First-principles data

r2SCAN shifted to the HSE06 gap predicts that low-temperature argyrodite Cu8GeS6 has a refractive index at 589 nm (along a) of 3.40, a refractive index at 589 nm (along b) of 3.27 and a refractive index at 589 nm (along c) of 3.41.
r²SCAN gives MgZr6In (Pm-3) a formation energy of -0.1 eV per atom.